Calculated properties

With DFT-PBEsol, we obtain for Cd5Hg3S8 (space group P3m1) (-2% biaxial strain in the (0001) plane) (remark: without LO-TO splitting) a highest zone-center phonon of 302 cm-1.
With BLYP, we obtain for HfAg2 (space group P4/nmm) (at 7.5 GPa) a density of states within about 0.2 eV of the Fermi level of 0.374 states/eV per atom.
With DFT (LDA), we obtain for calcium trisulfide (space group Aea2) (-1.5% biaxial strain in the (001) plane) an energy relative to the unstrained cell of 2.756 meV/atom and a mean in-plane stress, positive in tension of -1.343 GPa.
With PBEsol+DMFT, we obtain for Zr6MoW3 (space group Amm2) a largest lasting moment of a d shell in the paramagnet of 0.201 μB, a largest instantaneous moment of a d shell of 1.769 μB and a mass enhancement of the quasiparticles of 1.022.